Cu3IrIn8 [Pm-3m] / DFT (r2SCAN) / cell parameter a 6.315 angstrom / density 8.582 g cm⁻³ / average nearest-neighbor distance ⟨dNN⟩ 2.734 angstrom / minimum distance from Cu to its nearest neighbors 2.734 angstrom / largest Cu–ligand distance in the first coordination shell 2.734 angstrom
C7H4Br2O [P21/m] / r²SCAN+D3(BJ) / ΔEf -0.09 eV/atom
C2ClNO [P-1] / HSE06+D3 / mean atomic volume 18.7 Å^3/atom
C2ZnN2Se2 [P21/c] / HSE06+D3(BJ) (remark: doubtful) / hole effective mass mh* harmonically averaged over directions 1.524 m0
MnFeRhGe [F-43m], under biaxial strain of -0.8% in the (111) plane / DFT (LDA) / magnetization M 1.01 μB/atom
CaCoGe [P4/nmm] / SevenNet-l3i5 (machine-learned potential) (remark: doubtful: it relaxed to a cell whose proportions differ from the given one's by over 8%) / lowest ω_opt(Γ) (< 0 if imaginary) 102.1 cm⁻¹
InGa4AlN6 [P3], uniaxial strain ε = -1% along [0001] / hybrid DFT (HSE06) / theoretical bandgap 3.05 eV
Cs2NaMnH6 [P-3m1], under biaxial strain of -1.5% in the (0001) plane / DFT (PBEsol) / mean atomic volume 17.9 Å^3/atom
AgAu2Sb [P4/mmm], at the lattice parameters of InAu2Sb / r²SCAN-L (remark: doubtful) / density of states N(E) averaged over approximately EF ± 0.2 eV 0.361 states/eV per atom / average Fermi velocity 10.55 10⁵ m/s
ordered Hf0.25Zr0.75TiGe [Amm2], under biaxial strain of -3.6% in the (010) plane / DFT (PBEsol) / mean atomic volume 16.6 Å^3/atom
Mg7S2Se2Te3 [R3m] / PET-OMat-S+D3(BJ) (machine-learned potential) / lowest ω_opt(Γ) (< 0 if imaginary) 19.74 cm⁻¹
9R-BaRuO3 [R-3m], -0.75% uniaxial strain along [1-100] / DFT (PBEsol) / density of states N(E) averaged over approximately EF ± 0.4 eV 0.589 states/eV per atom / energy relative to the unstrained structure 0.398 meV atom⁻¹ / longitudinal stress in uniaxial tension (+) or compression (−) -1.120 GPa
MoSn3S6Se2 [C2/m], at 1 gigapascals / DFT (PBEsol) / mean atomic volume 22.8 Å^3/atom
Zr2Mo2CrC5 [R3m], uniaxial strain ε = -2% along [0001] / DFT (PBEsol) / density of states N(E) averaged over approximately EF ± 0.2 eV 0.427 states/eV per atom / spin polarization near the Fermi level 28.28 % / maximum site-projected spin moment 1.468 μ_B / energy relative to the unstrained structure 4.994 meV atom⁻¹ / longitudinal stress in uniaxial tension (+) or compression (−) -7.439 GPa
Ir3Fe [Cmcm], under biaxial strain of -1% in the (001) plane / DFT (r2SCAN) / density of states N(E) averaged over approximately EF ± 0.4 eV 0.837 states/eV per atom / maximum site-projected spin moment 3.030 μ_B
TiAu2Zn [P4/mmm], at the lattice parameters of TiAu2Al / WC / density of states N(E) averaged over approximately EF ± 0.2 eV 0.637 states/eV per atom / average Fermi velocity 5.042 10⁵ m/s / spin polarization near the Fermi level 21.72 % / maximum site-projected spin moment 0.561 μ_B
C8H9NSe [P-1] / DD-RSH-CAM / theoretical direct gap Eg,dir 4.195 eV
Cd3PbSe2Te2 [Fmm2] / PET-OMat-S (machine-learned potential) / ΔEf -0.46 eV/atom
LiYbPb [P-6m2] / r²SCAN-L / density of states N(E) averaged over approximately EF ± 0.2 eV 0.356 states/eV per atom
MgLa3N [Pmmm] / SevenNet-0 (machine-learned potential) / bulk modulus 38 GPa
AuZrPO5 [C2/c], at the lattice parameters of AgZrPO5 / DFT (PBEsol) / electron effective mass m* 0.68 m0
Sr2Ca2Sb2Se [I4/mmm], at 1 gigapascals / PBEsol0 / theoretical bandgap 1.87 eV
BaSn2O3 [C2/c], at 2 GPa / hybrid DFT (HSE06) / largest Sn–ligand distance in the first coordination shell 2.093 angstrom / relative change in volume ΔV/V0 -4.367 %
Sr3MnFeO7 [I4mm] / SevenNet-l3i5 (machine-learned potential) / mean atomic volume 12.9 Å^3/atom
Pd2AlSi [P21/c] / PET-MAD-S 1.6 (machine-learned potential) (remark: without LO-TO splitting) / ω_max(Γ) 372 cm⁻¹
WNi2Si3 [Pmc21] / optB88-vdW / density of states N(E) averaged over approximately EF ± 0.4 eV 0.255 states/eV per atom
Ta2W2Co [I4/mmm] / PET-OMat-S (machine-learned potential) (remark: not the ground state) / bulk modulus 234 GPa
ZrNi2Si2 [I4/mmm], under biaxial strain of +2% in the (100) plane / MACE-MPA-0 (machine-learned potential) / energy relative to the unstrained structure 8.888 meV atom⁻¹ / avg. in-plane stress (+ = tension) 4.946 GPa
Ti8Co7Ir [I4/mmm], at 4 gigapascals / DFT (r2SCAN) / magnetization M 0.44 μB/atom
ordered Al2.5Ga1.5N3Sb [Cm] / hybrid DFT (HSE06) (remark: doubtful: it includes the strain energy of another functional's geometry) / ΔEf -0.41 eV/atom
GaBAl3O8 [Cm] / MACE-MPA-0 (machine-learned potential) / lowest ω_opt(Γ) (< 0 if imaginary) 141.7 cm⁻¹
MnGe7SeTe7 [Cm] / DFT (r2SCAN) (remark: doubtful) / hole effective mass mh* harmonically averaged over directions 0.205 m0